Compound	Space group	Case	Method	Remark	Result
Mg3AgZn2	P4/mmm	-	DFT (PBEsol)	-	volume per atom 17.4 Å³/atom
YV2Ga2	I4/mmm	pressurized to 5 GPa	DFT (r2SCAN)	-	lowest zone-centre optic mode frequency (negative when imaginary) 151.4 cm^-1
Rb3LuBr4Cl2	P-1	-	MS1	-	mixing energy relative to Rb3LuCl6 and Rb3LuBr6 in the R-3 structure -6.926 meV atom⁻¹
SnGeSi4	Cm	-	DFT (r2SCAN)	-	computed E_g^dir 0.868 eV
Ti2Pt2SnSi	P-4m2	-	DFT (r2SCAN)	-	computed E_gap 0.99 eV
CaZrCo2	P4/mmm	cell parameters taken from CaZrIr2	HSE12	doubtful; without LO-TO splitting	highest Γ-point phonon frequency 216 cm^-1
BaAg2SiS3Se	Cm	-	BLYP	-	effective mass of electrons 0.20 m₀
MgMoRh2	P4/mmm	-	PET-OMAD-S (machine-learned potential)	-	heat of formation -0.31 eV atom⁻¹
AgZn3InSe5	P1	-	DFT (r2SCAN)	-	volume per atom 24.7 Å³/atom
Zn3PI3	Pm	-	DFT-LDA	-	effective mass of electrons 0.17 m₀
Mg2CdZn3Se6	P3m1	-	r2SCAN0	-	computed E_g^dir 3.319 eV
MgSe (magnesium selenide)	P4_2/mnm	-0.8% biaxial strain parallel to (100)	PBEsol+D4	-	volume per atom 26.8 Å³/atom